| formula | system | method | remark | result |
|---|---|---|---|---|
| a free-standing (-111) film of 8 cation layers cut from monoclinic (P21/c) ZrO2 | bare | one-shot HSE06 on r²SCAN+rVV10 orbitals and geometries | not checked against measurements; the k-mesh can miss a band edge | Eea relative to the bulk conduction-band edge (mean of both sides) 2.59 eV |
| free-standing Hf0.5Zr0.5O2 slab (parent phase: non-polar orthorhombic Pbcn, orientation: (111), cation layers: 5) | indexing basis (a, b, c) = (4.9, 5.7, 5.2) Å, interleaved Hf and Zr planes, ε∥ = +1.5% (biaxial), both faces bare | one-shot HSE06 on r²SCAN+rVV10 orbitals and geometries | not checked against measurements; the k-mesh can miss a band edge | electron affinity Eea of the termination with the higher vacuum energy, using the bulk conduction band edge 2.21 eV; electron affinity from the bulk CBM at the surface with the lower vacuum level 2.10 eV |
| unsupported (100) nanosheet comprising 6 cationic layers of orthorhombic Pca21-HfO2 | polar c axis, 1 × (3 O → 2 N) per 25 Å² cell on each surface | r²SCAN+rVV10 | not checked against measurements; the k-mesh can miss a band edge | Eea relative to the bulk conduction-band edge (mean of both sides) 2.87 eV |